EuCsS$_{2}$ (R$\bar{3}$m, #166) by r²SCAN+rVV10 → 11 component of the elastic stiffness tensor in Voigt notation 69.5 GPa, 12 component of the elastic stiffness tensor in Voigt notation 20.3 GPa, 13 component of the elastic stiffness tensor in Voigt notation 26.2 GPa, 33 component of the elastic stiffness tensor in Voigt notation 74.8 GPa, 44 component of the elastic stiffness tensor in Voigt notation 22.4 GPa, 14 component of the elastic stiffness tensor in Voigt notation 9.2 GPa
MoMgLa$_{2}$O$_{6}$ (P2$_{1}$/c, #14) by r²SCAN+U → 44 component of the elastic stiffness tensor in Voigt notation 86.9 GPa, 55 component of the elastic stiffness tensor in Voigt notation 67.3 GPa, 66 component of the elastic stiffness tensor in Voigt notation 76.1 GPa, 15 component of the elastic stiffness tensor in Voigt notation 1.1 GPa, 25 component of the elastic stiffness tensor in Voigt notation 0.0 GPa, 35 component of the elastic stiffness tensor in Voigt notation -6.7 GPa
MnNbHf (Imma, #74) by r2SCAN meta-GGA → 44 component of the elastic stiffness tensor in Voigt notation 69.6 GPa, 55 component of the elastic stiffness tensor in Voigt notation 48.9 GPa, 66 component of the elastic stiffness tensor in Voigt notation 67.2 GPa
Na3Ca3GaP4 (P63mc) by r2SCAN meta-GGA → 11 component of the elastic stiffness tensor in Voigt notation 81.6 GPa, 12 component of the elastic stiffness tensor in Voigt notation 31.7 GPa, 13 component of the elastic stiffness tensor in Voigt notation 21.7 GPa, 33 component of the elastic stiffness tensor in Voigt notation 90.6 GPa, 44 component of the elastic stiffness tensor in Voigt notation 24.0 GPa
RhCoSc$_{2}$ (P4/mmm, #123) by r2SCAN meta-GGA → 11 component of the elastic stiffness tensor in Voigt notation 229 GPa, 12 component of the elastic stiffness tensor in Voigt notation 71.2 GPa, 13 component of the elastic stiffness tensor in Voigt notation 74.6 GPa, 33 component of the elastic stiffness tensor in Voigt notation 210 GPa, 44 component of the elastic stiffness tensor in Voigt notation 61.3 GPa, 66 component of the elastic stiffness tensor in Voigt notation 62.1 GPa
Pd$_{3}$LaSi$_{2}$ (C2/m, #12) by r2SCAN meta-GGA → 46 component of the elastic stiffness tensor in Voigt notation 10.0 GPa
In$_{3}$Cu$_{2}$Zr$_{3}$ (P$\bar{6}$2m, #189) by r2SCAN meta-GGA → 11 component of the elastic stiffness tensor in Voigt notation 176 GPa, 12 component of the elastic stiffness tensor in Voigt notation 68.0 GPa, 13 component of the elastic stiffness tensor in Voigt notation 94.0 GPa, 33 component of the elastic stiffness tensor in Voigt notation 124 GPa, 44 component of the elastic stiffness tensor in Voigt notation 75.6 GPa
SnBeN$_{2}$ (I$\bar{4}$2d, #122) by r2SCAN meta-GGA → 11 component of the elastic stiffness tensor in Voigt notation 254 GPa, 12 component of the elastic stiffness tensor in Voigt notation 133 GPa, 13 component of the elastic stiffness tensor in Voigt notation 123 GPa, 33 component of the elastic stiffness tensor in Voigt notation 257 GPa, 44 component of the elastic stiffness tensor in Voigt notation 136 GPa, 66 component of the elastic stiffness tensor in Voigt notation 138 GPa
InNa$_{5}$O$_{4}$ (Pmmn, #59) by r2SCAN meta-GGA → 11 component of the elastic stiffness tensor in Voigt notation 90.2 GPa, 12 component of the elastic stiffness tensor in Voigt notation 33.6 GPa, 13 component of the elastic stiffness tensor in Voigt notation 42.9 GPa, 22 component of the elastic stiffness tensor in Voigt notation 96.7 GPa, 23 component of the elastic stiffness tensor in Voigt notation 35.8 GPa, 33 component of the elastic stiffness tensor in Voigt notation 89.5 GPa
blossite (copper pyrovanadate) by r2SCAN meta-GGA → 44 component of the elastic stiffness tensor in Voigt notation 39.8 GPa, 55 component of the elastic stiffness tensor in Voigt notation 36.9 GPa, 66 component of the elastic stiffness tensor in Voigt notation 46.3 GPa
SrCuZnP$_{2}$O$_{8}$ (P$\bar{1}$, #2) by r2SCAN meta-GGA → 44 component of the elastic stiffness tensor in Voigt notation 56.3 GPa, 55 component of the elastic stiffness tensor in Voigt notation 45.8 GPa, 66 component of the elastic stiffness tensor in Voigt notation 51.4 GPa, 14 component of the elastic stiffness tensor in Voigt notation 8.8 GPa, 15 component of the elastic stiffness tensor in Voigt notation 25.6 GPa, 16 component of the elastic stiffness tensor in Voigt notation 9.1 GPa
SrTiH5 (Pnma) by r2SCAN meta-GGA → 44 component of the elastic stiffness tensor in Voigt notation 35.1 GPa, 55 component of the elastic stiffness tensor in Voigt notation 31.7 GPa, 66 component of the elastic stiffness tensor in Voigt notation 26.9 GPa
YScRh2 (Fm-3m) by r2SCAN meta-GGA → 11 component of the elastic stiffness tensor in Voigt notation 188 GPa, 12 component of the elastic stiffness tensor in Voigt notation 103 GPa, 44 component of the elastic stiffness tensor in Voigt notation 41.6 GPa
Ag$_{4}$Mg$_{2}$ScLa (R$\bar{3}$m, #166) by r2SCAN meta-GGA → 11 component of the elastic stiffness tensor in Voigt notation 103 GPa, 12 component of the elastic stiffness tensor in Voigt notation 54.8 GPa, 13 component of the elastic stiffness tensor in Voigt notation 51.2 GPa, 33 component of the elastic stiffness tensor in Voigt notation 71.1 GPa, 44 component of the elastic stiffness tensor in Voigt notation 18.7 GPa, 14 component of the elastic stiffness tensor in Voigt notation -5.1 GPa
TaMnO$_{4}$ (P$\bar{1}$, #2) by r²SCAN+U → 24 component of the elastic stiffness tensor in Voigt notation -30.1 GPa, 25 component of the elastic stiffness tensor in Voigt notation -17.0 GPa, 26 component of the elastic stiffness tensor in Voigt notation -53.2 GPa, 34 component of the elastic stiffness tensor in Voigt notation -10.4 GPa, 35 component of the elastic stiffness tensor in Voigt notation -33.2 GPa, 36 component of the elastic stiffness tensor in Voigt notation -26.4 GPa
Ca2Pd3Cu (R-3m) by r2SCAN meta-GGA → 11 component of the elastic stiffness tensor in Voigt notation 161 GPa, 12 component of the elastic stiffness tensor in Voigt notation 71.3 GPa, 13 component of the elastic stiffness tensor in Voigt notation 62.4 GPa, 33 component of the elastic stiffness tensor in Voigt notation 166 GPa, 44 component of the elastic stiffness tensor in Voigt notation 31.4 GPa, 14 component of the elastic stiffness tensor in Voigt notation 6.9 GPa
TeS$_{2}$ (tellurium disulfide) (R$\bar{3}$m, #166) by r²SCAN+rVV10 → 11 component of the elastic stiffness tensor in Voigt notation 100 GPa, 12 component of the elastic stiffness tensor in Voigt notation 27.3 GPa, 13 component of the elastic stiffness tensor in Voigt notation 13.5 GPa, 33 component of the elastic stiffness tensor in Voigt notation 31.0 GPa, 44 component of the elastic stiffness tensor in Voigt notation 7.3 GPa, 14 component of the elastic stiffness tensor in Voigt notation -1.7 GPa
Ta$_{4}$Mn$_{2}$Zn$_{3}$O$_{16}$ (P1, #1) by r²SCAN+U → 45 component of the elastic stiffness tensor in Voigt notation 10.1 GPa, 46 component of the elastic stiffness tensor in Voigt notation -3.2 GPa, 56 component of the elastic stiffness tensor in Voigt notation 2.0 GPa
Y$_{4}$GeBi$_{2}$ (I$\bar{4}$2d, #122) by r²SCAN+rVV10 → 11 component of the elastic stiffness tensor in Voigt notation 136 GPa, 12 component of the elastic stiffness tensor in Voigt notation 45.1 GPa, 13 component of the elastic stiffness tensor in Voigt notation 29.0 GPa, 33 component of the elastic stiffness tensor in Voigt notation 120 GPa, 44 component of the elastic stiffness tensor in Voigt notation 24.2 GPa, 66 component of the elastic stiffness tensor in Voigt notation 35.1 GPa
RhZnSr$_{2}$O$_{6}$ (R$\bar{3}$, #148) by r2SCAN meta-GGA → 15 component of the elastic stiffness tensor in Voigt notation 13.7 GPa
BaMgP$_{2}$O$_{7}$ (barium magnesium pyrophosphate) (P2$_{1}$/c, #14) by r2SCAN meta-GGA → 11 component of the elastic stiffness tensor in Voigt notation 114 GPa, 12 component of the elastic stiffness tensor in Voigt notation 50.0 GPa, 13 component of the elastic stiffness tensor in Voigt notation 49.4 GPa, 22 component of the elastic stiffness tensor in Voigt notation 154 GPa, 23 component of the elastic stiffness tensor in Voigt notation 45.7 GPa, 33 component of the elastic stiffness tensor in Voigt notation 62.8 GPa
Sc4Ag2InGa (R-3m) by r2SCAN meta-GGA → 11 component of the elastic stiffness tensor in Voigt notation 147 GPa, 12 component of the elastic stiffness tensor in Voigt notation 62.5 GPa, 13 component of the elastic stiffness tensor in Voigt notation 45.4 GPa, 33 component of the elastic stiffness tensor in Voigt notation 164 GPa, 44 component of the elastic stiffness tensor in Voigt notation 33.8 GPa, 14 component of the elastic stiffness tensor in Voigt notation -10.0 GPa
Pt$_{4}$Rh$_{3}$Co$_{2}$ (C2/m, #12) by r2SCAN meta-GGA → 46 component of the elastic stiffness tensor in Voigt notation 15.9 GPa
potassium chloroaurate (P21/c) by r²SCAN+rVV10 → 11 component of the elastic stiffness tensor in Voigt notation 21.4 GPa, 12 component of the elastic stiffness tensor in Voigt notation 13.6 GPa, 13 component of the elastic stiffness tensor in Voigt notation 9.4 GPa, 22 component of the elastic stiffness tensor in Voigt notation 26.1 GPa, 23 component of the elastic stiffness tensor in Voigt notation 9.0 GPa, 33 component of the elastic stiffness tensor in Voigt notation 34.2 GPa
InZnHf$_{6}$ (P4/mmm, #123) by r2SCAN meta-GGA → 11 component of the elastic stiffness tensor in Voigt notation 173 GPa, 12 component of the elastic stiffness tensor in Voigt notation 77.9 GPa, 13 component of the elastic stiffness tensor in Voigt notation 79.0 GPa, 33 component of the elastic stiffness tensor in Voigt notation 170 GPa, 44 component of the elastic stiffness tensor in Voigt notation 71.6 GPa, 66 component of the elastic stiffness tensor in Voigt notation 76.2 GPa
C16H14CdO7 (P-1) by r²SCAN+rVV10 → 24 component of the elastic stiffness tensor in Voigt notation 1.3 GPa, 25 component of the elastic stiffness tensor in Voigt notation -2.3 GPa, 26 component of the elastic stiffness tensor in Voigt notation 1.4 GPa, 34 component of the elastic stiffness tensor in Voigt notation 2.7 GPa, 35 component of the elastic stiffness tensor in Voigt notation -44.9 GPa, 36 component of the elastic stiffness tensor in Voigt notation 1.5 GPa
AuAs$_{2}$F$_{12}$ (P$\bar{1}$, #2) by r²SCAN+rVV10 → 44 component of the elastic stiffness tensor in Voigt notation 10.3 GPa, 55 component of the elastic stiffness tensor in Voigt notation 11.2 GPa, 66 component of the elastic stiffness tensor in Voigt notation 6.4 GPa, 14 component of the elastic stiffness tensor in Voigt notation -1.4 GPa, 15 component of the elastic stiffness tensor in Voigt notation 0.9 GPa, 16 component of the elastic stiffness tensor in Voigt notation -0.1 GPa
C$_{18}$H$_{20}$N$_{2}$O$_{14}$S$_{2}$ (P$\bar{1}$, #2) by r²SCAN+rVV10 → 24 component of the elastic stiffness tensor in Voigt notation 3.5 GPa, 25 component of the elastic stiffness tensor in Voigt notation 1.8 GPa, 26 component of the elastic stiffness tensor in Voigt notation 0.0 GPa, 34 component of the elastic stiffness tensor in Voigt notation -1.6 GPa, 35 component of the elastic stiffness tensor in Voigt notation 3.2 GPa, 36 component of the elastic stiffness tensor in Voigt notation -0.5 GPa
Y$_{4}$SiPSe$_{2}$ (P2/m, #10) by r2SCAN meta-GGA → 46 component of the elastic stiffness tensor in Voigt notation 17.5 GPa
TaMnS$_{4}$ (P2/m, #10) by r²SCAN+rVV10 → 44 component of the elastic stiffness tensor in Voigt notation 11.9 GPa, 55 component of the elastic stiffness tensor in Voigt notation 10.0 GPa, 66 component of the elastic stiffness tensor in Voigt notation 38.6 GPa, 15 component of the elastic stiffness tensor in Voigt notation -1.6 GPa, 25 component of the elastic stiffness tensor in Voigt notation 2.9 GPa, 35 component of the elastic stiffness tensor in Voigt notation 0.3 GPa
Ca2PbSi3O9 (P-1) by r2SCAN meta-GGA → 11 component of the elastic stiffness tensor in Voigt notation 142 GPa, 12 component of the elastic stiffness tensor in Voigt notation 45.2 GPa, 13 component of the elastic stiffness tensor in Voigt notation 36.3 GPa, 22 component of the elastic stiffness tensor in Voigt notation 135 GPa, 23 component of the elastic stiffness tensor in Voigt notation 30.7 GPa, 33 component of the elastic stiffness tensor in Voigt notation 147 GPa
GaIr$_{2}$Sr$_{2}$Si (P4mm, #99) by r2SCAN meta-GGA → 11 component of the elastic stiffness tensor in Voigt notation 170 GPa, 12 component of the elastic stiffness tensor in Voigt notation 46.2 GPa, 13 component of the elastic stiffness tensor in Voigt notation 24.7 GPa, 33 component of the elastic stiffness tensor in Voigt notation 32.3 GPa, 44 component of the elastic stiffness tensor in Voigt notation 30.7 GPa, 66 component of the elastic stiffness tensor in Voigt notation 73.4 GPa